Computed values

W monomer on Cu(100) with a quarter of the first-layer atoms replaced by Al / RPBE (remark: not checked against measurements; the adatom is metastable, as it's lower once it enters or rearranges the surface; probably depends on the cell's size; functionals disagree on its spin; the added element's arrangement is assumed) / exchange-mechanism migration barrier of the adatom at the surface 0.311 eV
molybdenum (110) surface, bare before adsorption, with 1.2 × 10¹⁴ Cl atoms/cm² adsorbed, reaction HCl(g) → Cl(surface) + 1/2 H2(g), A = 0.84 nm² per surface cell / rev-vdW-DF2//r2SCAN+rVV10 (remark: r2SCAN+rVV10 missed its lab check) / average ΔE of reaction over the coverage range from zero to the present coverage -2.15 eV
the reaction Mo(NH)Cl* → MoCl* + NH* on Mo/N-terminated β-Mo2N(001) / RPBE//rev-vdW-DF2 (remark: this method puts whole depositions too far uphill) / reaction energy for separately adsorbed reactants and products 0.46 eV
gaseous TaF4(OH), name: tetrafluoro(hydroxo)tantalum / ωB97X-D3(BJ) / Hirshfeld partial charge on tantalum 1.00 e / lowest net atomic charge on F from Hirshfeld population analysis -0.25 e / maximum Hirshfeld partial charge among the F atoms -0.21 e / OH group charge (Hirshfeld) -0.10 e